cadmium metastannate (CdSnO3) (C2/m), (001) facet, 7.0 Å thin film
functional: LAK
remark: doubtful: it includes the strain energy of another functional's geometry
surface energy σ: 1.18 J/m^2

HfZrO4 (P21/m), (010) surface, 7.2 Å film
functional: DFT-PBE
surface energy σ: 0.91 J/m^2

Ti3MoN2 (Imm2), (010) facet, 8.3 Å thin film
functional: DFT-PBEsol
surface energy σ: 2.11 J/m^2

pyrite-type iridium oxide, (110) facet, 3.4 Å thin film
functional: r2SCAN+D3(BJ)-ATM
surface energy σ: 2.18 J/m^2

europium monoxide (EuO) (Fm-3m), (001) facet, 5.1 Å thin film
functional: DFT (LDA)
remark: doubtful: it includes the strain energy of another functional's geometry
surface energy σ: 0.73 J/m^2

Ti2IrCo2Al (Amm2), (010) facet, 7.5 Å thin film
functional: DFT-PBEsol
surface energy σ: 2.32 J/m^2

zinc-blende AlP (F-43m), (110) surface, 11.6 Å film
functional: MACE-MPA-0+D3(BJ) (machine-learned potential)
surface energy σ: 1.12 J/m^2

hcp zinc (P63/mmc), (10-10) facet, 11.4 Å thin film
functional: DFT-PBE
surface energy σ: 0.66 J/m^2
experiment: Zn (P63/mmc): mean surface energy = 0.83 J/m² (at melting point)

GaAlN2 (P3m1), (11-20) facet, 9.4 Å thin film
functional: PBE+D4
remark: doubtful: it includes the strain energy of another functional's geometry
surface energy σ: 2.42 J/m^2

HfMoC (P3m1), (11-20) surface, 7.8 Å film
functional: DFT-PBE
surface energy σ: 2.67 J/m^2

InGaAlN3 (P3m1), (11-20) facet, 4.9 Å thin film
functional: vdW-DF2
remark: doubtful: it includes the strain energy of another functional's geometry
surface energy σ: 1.56 J/m^2

α-quartz GeO2 (P3121), (0001) surface, 7.5 Å film
functional: DFT-PBEsol
remark: doubtful: it includes the strain energy of another functional's geometry
surface energy σ: 0.94 J/m^2

molybdenum phosphide (MoP) (P-6m2), (11-20) facet, 6.4 Å thin film
functional: DFT-PBE
remark: doubtful: it includes the strain energy of another functional's geometry
surface energy σ: 2.42 J/m^2

Ti3Mo4 (C2/m), (110) facet, 12.7 Å thin film
functional: EAM (force field)
surface energy σ: 2.06 J/m^2

wurtzite aluminum arsenide (P63mc), (11-20) facet, 10.0 Å thin film
functional: rSCAN
surface energy σ: 0.77 J/m^2

Ge2SbAuTe5 (P3m1), (11-20) facet, 4.2 Å thin film
functional: DFT (LDA)
remark: doubtful: it includes the strain energy of another functional's geometry
surface energy σ: 0.36 J/m^2

chalcopyrite zinc silicon phosphide (I-42d), (110) facet, 13.4 Å thin film
functional: DFT-PBE
surface energy σ: 0.81 J/m^2

Al2GaP2As (P3m1), (11-20) facet, 7.8 Å thin film
functional: DFT-PBEsol
surface energy σ: 0.86 J/m^2

wurtzite GaSb (P63mc), (11-20) surface, 8.6 Å film
functional: revPBE
remark: doubtful: it includes the strain energy of another functional's geometry
surface energy σ: 0.29 J/m^2

W6C5 (C2/m), (010) facet, 4.6 Å thin film
functional: DFT-PBE
remark: doubtful: it includes the strain energy of another functional's geometry
surface energy σ: 2.82 J/m^2

rutile ruthenium dioxide, (100) facet, 6.7 Å thin film
functional: DFT-PBEsol
surface energy σ: 1.69 J/m^2

nickel trialuminide (NiAl3) (R-3m), (11-20) facet, 4.2 Å thin film
functional: DFT-PBEsol
surface energy σ: 1.49 J/m^2

titanium orthosilicate (TiSiO4) (Pmc21), (010) facet, 15.3 Å thin film
functional: DFT-r2SCAN
surface energy σ: 1.43 J/m^2

Zr2CN (R-3m), (11-20) facet, 4.9 Å thin film
functional: DFT-PBEsol
surface energy σ: 3.36 J/m^2

In2GaSb3 (Imm2), (010) surface, 13.5 Å film
functional: PBE+D3
surface energy σ: 0.53 J/m^2

silica (SiO2) (Pna21), (010) facet, 10.7 Å thin film
functional: SevenNet-l3i5 (machine-learned potential)
surface energy σ: 1.88 J/m^2
experiment: SiO2 (phase not stated): mean surface energy = 0.2577 J/m² (powder, filler surface in air, sum of dispersion and polar components, gravimetric wetting measurement)

ScInS3 (Cm), (010) surface, 7.6 Å film
functional: DFT-PBE
surface energy σ: 0.40 J/m^2

WMoGeSi3 (P4mm), (110) facet, 4.6 Å thin film
functional: PW91
remark: doubtful: it includes the strain energy of another functional's geometry
surface energy σ: 1.94 J/m^2

MnFe6 (C2/m), (001) facet, 16.9 Å thin film
functional: MEAM (force field)
surface energy σ: 2.30 J/m^2

Pb6S3Se2Te (C2/m), (100) facet, 19.2 Å thin film
functional: DFT (LDA)
remark: doubtful: it includes the strain energy of another functional's geometry
surface energy σ: 0.54 J/m^2

HfWC (P3m1), (11-20) surface, 4.7 Å film
functional: DFT-PBE
surface energy σ: 2.84 J/m^2

D019 MoCo3 (P63/mmc), (10-10) facet, 4.4 Å thin film
functional: DFT-PBE
surface energy σ: 2.70 J/m^2